HSE gives YNi3Ag2 in P6/mmm a computed band gap of 0.00 eV.